Task: estimate the r²SCAN result for SrLa2TeO7 [P21/c].
Answer: conduction-band effective mass 0.71 m₀

Task: estimate the r²SCAN+U result for AgV(SO4)2 [R-3].
Answer: conduction-band effective mass 12.00 m₀

Q: What does r²SCAN give for Ba$_{4}$Cu$_{6}$La$_{2}$O$_{13}$ [Fmmm]?
A: The conduction-band effective mass is 0.91 m₀.

Q: What does r²SCAN give for BiIn$_{2}$O$_{6}$Sc [R3]?
A: The conduction-band effective mass is 1.60 m₀.

Q: What does r²SCAN give for cubic O$_{8}$Ti$_{3}$Zn$_{2}$?
A: The conduction-band effective mass is 1.00 m₀.

Q: What does r²SCAN+rVV10 give for PaRb$_{2}$Te$_{4}$Tl [P2/m]?
A: The conduction-band effective mass is 9.70 m₀.

Task: estimate the r²SCAN result for Cu$_{2}$LaO$_{4}$Y [P-3m1].
Answer: conduction-band effective mass 0.96 m₀

Task: estimate the r²SCAN+U result for rhombohedral lanthanum nickel manganese oxide [R-3].
Answer: conduction-band effective mass 1.30 m₀

Q: What does r²SCAN give for FrNp$_{2}$O$_{6}$ [P-1]?
A: The conduction-band effective mass is 5.20 m₀.

Q: What does r²SCAN+rVV10 give for C20H20S2 [P-1]?
A: The conduction-band effective mass is 5.40 m₀.

Task: estimate the r²SCAN result for Ca$_{2}$InO$_{6}$Ru [C2/m].
Answer: conduction-band effective mass 1.60 m₀

Task: estimate the r²SCAN result for Cu$_{2}$DyO$_{2}$Se$_{2}$Tb [P4mm].
Answer: conduction-band effective mass 0.28 m₀

Task: estimate the r²SCAN+rVV10 result for Cs$_{2}$HgSe$_{4}$Zn$_{2}$ [C2/m].
Answer: conduction-band effective mass 0.33 m₀

Task: estimate the r²SCAN+rVV10 result for C$_{8}$H$_{5}$KO$_{4}$ [Pca2$_{1}$].
Answer: conduction-band effective mass 5.60 m₀

Task: estimate the r²SCAN+rVV10 result for Ba$_{5}$OS$_{4}$ [I4].
Answer: conduction-band effective mass 0.54 m₀

Q: What does r²SCAN give for F$_{3}$KOTe [P2$_{1}$]?
A: The conduction-band effective mass is 2.90 m₀.